At the r²SCAN level, a Zr dopant on a Hf site (Zr_Hf) in orthorhombic HfO2 in Pca21, #29 (overall spin moment 0 μB when the defect charge is 0, 1 μB when it is -1) (remark: from an extrapolated curve; such values missed their lab check) shows a structural relaxation energy of the q = -1 state from the atomic positions of the q = 0 state of 0.64 eV and a HR factor, q = -1, starting at the q = 0 geometry of 16.
At the r²SCAN level, a Ga atom (bonded to 5 O; 2.74 Å from the defect) at interstitial H (charge +1; as a hydroxyl; nearest metals Ga at 2.5 Å, In at 2.6 Å, Ga at 2.6 Å, Ga at 2.7 Å and In at 2.8 Å) in amorphous InGaO_x (In/Ga = 1/5) (remark: such values missed their lab check; a learned potential made the glass) shows a NQCC C_Q for Ga-71 of 9.3 MHz and an electric-field-gradient (EFG) asymmetry η of 0.23.
At the r²SCAN level, the 12 O atoms (those within 4 Å of the defect) at an O vacancy (charge 0; the missing O was bonded to 1 In and 2 Ga; nearest metals Ga at 1.6 Å, Ga at 1.6 Å, In at 2.3 Å, Ga at 3.5 Å and Ga at 3.8 Å) in non-crystalline In–Ga–Zn oxide with [In]:[Ga]:[Zn] = 2:3:1 (remark: not checked against measurements; a learned potential made the glass) shows an average initial-state O 1s core-level binding energy shift relative to the same atoms in the defect-free structure of 0.06 eV.
According to r2SCAN+rVV10, tetragonal (P42/nmc) Hf0.5Zr0.5O2 with Sc on 12.5% of the cation sites and compensating vacancies on 3.12% of the O sites (clamped to the polar phase's (001) plane at -2% biaxial strain, in its own lowest orientation, one quasi-random Hf14Zr14Sc4O62 cell) (remark: this method missed its lab check; the polar phase is strongly distorted) has a total energy difference with respect to the Pca2_1 ferroelectric film of -7.7 meV per formula unit.
According to HSE06, a Li–Ca defect pair (Li_i–Ca_Ga) in β-Ga2O3 in C2/m, #12 (ground-state configuration in each charge state) (remark: not checked against measurements) has a relaxation volume of the defect with charge 0 of 18.4 Å3, a biaxial strain coefficient of the formation energy, (001) plane, tensile strain positive, charge state q = 0 of -387 meV/% and a slope of defect formation energy vs. axial tensile strain, uniaxial stress in the [100] direction, q = 0 of -154 meV/%.
According to r2SCAN on r2SCAN+rVV10 geometries, a surface Ga atom (bonded to 3 N, and to Cl of the adsorbate; 1.9 Å below the adsorbate-free surface's top heavy atom) beside reacted SiMe3Cl (split into C3H10OSi (with OH from the slab, with no bond to the surface) and Cl (on Ga)) on GaN(0001) with H2O adsorbed on a quarter of the first-layer Ga atoms and OH on all the others (at a coverage of 0.95/nm²) (remark: the slab has an unscreened polarization field; the surface is metastable, as it has a lower form; other products may be lower) has a Bader charge on Ga in the ground state of 1.61 e and a Bader charge on Ga in the core-hole state, including the charge of the hole of 1.93 e.
At the transition-state theory on r2SCAN+rVV10 level, the reaction Ga(C2H5)3(g) + H* → Ga(C2H5)2* + C2H6(g) (exchange with a surface group; the molecule's C atom bonds to the surface group's H atom, and the rest of the molecule stays on the surface) at a surface Al atom on H-covered AlN(0001) (H on three top atoms in four, 1.00 nm² cell) (remark: not checked against measurements; a higher saddle may lie on the way; a lower path may exist; the saddle covers only a later part of the step) shows a log10(k/s⁻¹) from an intermediate at 1100 °C of 6.1, a log10(k/s⁻¹) from an intermediate at 1350 °C of 7.3 and a log10(k/s⁻¹) from an intermediate at 1600 °C of 8.2.
According to rev-vdW-DF2, an ordered monolayer of the thiol C11H22S (R-SH → RS* + ½ H2, R = undec-10-enyl) on bare Ag(111) (4.63 molecules per nm², 1 per cell) (remark: this kind of calculation missed its lab check; without the metal adatoms that real thiolates bind) has a molecular layer thickness, taken as the vertical distance from the uncoated surface's top atom to the layer's top atom, H not counted of 13.0 angstrom.
At the CCSD(T)//ωB97X-D3(BJ) level, the gas-phase dissociative ionization e⁻ + SnHEt3 → SnHEt2⁺ + C2H5 + 2 e⁻ (remark: not checked against measurements) shows a thermodynamic threshold (T = 0 K) of 9.35 eV.
According to HSE06 ΔSCF on r2SCAN geometries, a Zr–C defect pair (Zr_Al–C_Al) in corundum (Al2O3) (charge +2, atom: C with 3 O at 1.30 Å, part of the defect) (remark: such values missed their lab check) has a ΔE_B(C 1s) relative to C_Al (q = +1) of 0.28 eV.
According to PBEsol on r2SCAN+rVV10 geometries, the V/o-HfO2/V stack in short circuit ((001)-oriented Pca2_1 film, (110)-oriented metal) (8 cation layers thick, bcc V strained to match the film, single domain with abrupt interfaces, polarization relative to cubic fluorite) (remark: not checked against measurements) has an out-of-plane internal field E_int in the film (positive if parallel to the polarization) of -1.3 MV/cm.
According to rev-vdW-DF2, the band of the Ga-O stretch of OH bonded to Ga (one mode per cell) at the reacting site after the step O-SiH2(NEt2)* + H2O → O-SiH2(OH)* + HNEt2 (earlier: SiH2(NEt2)2 binds at O-H and loses NEt2 as HNEt2) on amorphous InGaZnO4 surface with 6.9 OH groups per nm² (1.2 nm² per periodic cell) (remark: not checked against measurements; one small patch, and a learned potential made the glass; the product may have lower forms) has an infrared intensity per cell for polarization perpendicular to the surface of 12 km/mol.
According to DD-PBE0 on HSE06 geometries, a Ni dopant on a La site (Ni_La) in hexagonal La2O3 in P-3m1, #164 (charge -2, spin 1/2, about C1 symmetry, nucleus: Ni with 3 O at 1.94 to 2.10 Å and 2 La at 3.00 to 3.02 Å, part of the defect and with the most spin) has a spin density integrated over the atom's Voronoi cell of 0.961 electrons.
According to RPBE//r2SCAN+rVV10, the etch step (*Si)2(*SiI)SiI + H2O(g) + H2O(g) → (*Si)2(*SiI)Si(OH) + HI(g) + H2O(g) (H2O replacing I, with a second H2O as the proton's relay) on Si(100)-2×1 with the dangling bond of every dimer atom saturated by one I (A_cell = 1.18 nm²) (remark: not checked against measurements; includes the strain of a crowded layer) has a pre-reaction coadsorption energy of the two molecules (negative values indicate binding) of -0.13 eV and a ΣE(isolated products) − ΣE(isolated reactants) of -0.44 eV.
According to r2SCAN ΔSCF, a Zn atom (with a share of the trapped electrons; neighbours O at 1.93, 2.02 and 2.12 Å; nearest metal Zn at 2.51 Å; 2.54 Å from the defect) at interstitial H (charge -1; as a hydroxyl; nearest metals Zn at 2.5 Å, Ga at 2.5 Å, Zn at 2.5 Å, Ga at 2.7 Å and Zn at 3.0 Å) in amorphous In-Ga-Zn oxide (In:Ga:Zn = 1:3:6) (remark: not checked against measurements; a learned potential made the glass; metals trap two of the electrons, and in HSE06 such forms are almost never as stable as charge +1; includes a lasting rearrangement of the glass; without the cell's charged background, about 0.2 eV higher per unit of positive charge) has a ΔBE(Zn 2p) relative to the Zn mean in the defect-free film of -0.01 eV.
According to r²SCAN, interstitial O at the coincidence interface of B20 CoSi(001) with O-terminated α-quartz SiO2(0001) (A = 1.54 nm² per solute, coincidence lattice of 8:7 surface meshes, azimuthal rotation 0°, SiO2 strained by 2.9% and 1.8%) (remark: this method missed its lab check; an idealized interface, with no sites tried inside the SiO2; the partner has distorted; r2SCAN probably overstates its magnetism; may not be fully relaxed; the host has moments that may be an artifact; the interface was relaxed in a higher electronic state; the conductor would break within itself first; the fracture surfaces are metastable; the bare oxygen-rich face may have a lower form) has a change in Griffith work of interfacial separation per solute atom (Rice-Wang, negative if embrittling), solute on the CoSi fracture surface of 0.01 eV and a change in work of separation per unit area, solute on the CoSi fracture surface of 0.00 J/m^2.
According to r2SCAN ΔSCF, the nearest metal to an H on metal at an O vacancy holding one H (charge -1; with two electrons trapped on metals) in amorphous In-Ga-Zn oxide (In:Ga:Zn = 2:1:1) (remark: not checked against measurements; a learned potential made the glass; most sites may ionize in a larger cell; some sites aren't minima in HSE06; some sites include a lasting rearrangement of the glass; most sites are probably less stable than at charge +1) has a 1σ of the Ga 2p CLS (N = 10 sites with Ga as that atom) of 0.34 eV.
According to harmonic transition-state theory on rev-vdW-DF2, the reaction SiH4* + Cl* → SiH3* + HCl* on Rh(211) precovered with 5.6 Cl per nm² (slab cell with a surface area of 1.07 nm²) (remark: this method missed its lab check on clean surfaces' barriers; an adsorbed state may be short-lived; only a state on top of the layer, and a chemisorbed one may have been missed; it may split as it lands; only an estimate, as no saddle converged) has a log10 of the site-normalized forward rate constant in s⁻¹ at unit coverages, 200 °C of 8.2, a log10 of the site-normalized forward rate constant in s⁻¹ at unit coverages, 300 °C of 8.7 and a log10 of the site-normalized forward rate constant in s⁻¹ at unit coverages, 400 °C of 9.0.
According to r2SCAN+rVV10//rev-vdW-DF2, the decomposition of TaCl5* to TaCl4* + Cl* over aluminum-terminated Al3Ta(110) with preadsorbed iodine (4.3 atoms/nm²) (slab cell with a surface area of 1.4 nm²) (remark: the same calculation in rev-vdW-DF2 missed its lab check on clean surfaces' barriers; the layer rearranges into a higher form than its reference, and a lower one may exist; an adsorbed state may be short-lived) has a reverse activation energy relative to the separately adsorbed products of 0.92 eV.
According to LAK on r2SCAN geometries, a Zn atom (bonded to 4 O at 2.03 to 2.06 Å) in amorphous InZnO_x (In/Zn = 1/2) (defect-free, melt-quenched sample 7) (remark: such values missed their lab check; a learned potential made the glass) has a ⁶⁷Zn quadrupole coupling constant (C_Q) of 31.6 MHz.
At the PBEsol on HSE06 geometries level, a N–N defect pair (N_O–N_O) in zircon-type ZrSiO4 (charge +1, spin 1/2, about C1 symmetry, nucleus: Si with 3 O at 1.60 to 1.61 Å and 1 N at 1.78 Å, 1.78 Å from the atom with the most spin) (remark: a lower, rearranged state exists) shows a spin density integrated over the atom's Voronoi cell of 0.012 electrons.
At the PBEsol level, the band of the symmetric N-C stretch of CH3 bonded to N (mixed with the rock of CH3 bonded to N; 3 modes per cell) at the reacting site after the step Si-H* + Hf(NMe2)4 → Si-Hf(NMe2)3* + HNMe2 on 4H-SiC(0001), with one H on each top Si atom (1.0 nm² cell) (remark: not checked against measurements; the product may have lower forms; rough, from few k-points) shows a sum of the two in-plane components of the infrared intensity per cell of 370 km/mol.
According to r2SCAN+rVV10//rev-vdW-DF2, the cyclo[CH2CH2CH2CHCH]* → cyclo[CH2CH2CHCHCH]* + H* step on D0₂₃-ZrAl3(110) (Al termination) (remark: not checked against measurements) has a reaction energy for separately adsorbed reactants and products of 0.11 eV.
According to detailed balance with unit sticking on RPBE//rev-vdW-DF2, the acetylacetonate complex Al(acac)Cl2 adsorbed on the Al-terminated (100) surface of NiAl (acac: acetylacetonate) (remark: the same calculation in rev-vdW-DF2 missed its lab check on binding energies; an adsorbate has partly split) has a desorption rate constant at 200 °C, log10(k/s⁻¹) of 3.2, a desorption rate constant at 300 °C, log10(k/s⁻¹) of 6.0 and a desorption rate constant at 400 °C, log10(k/s⁻¹) of 8.0.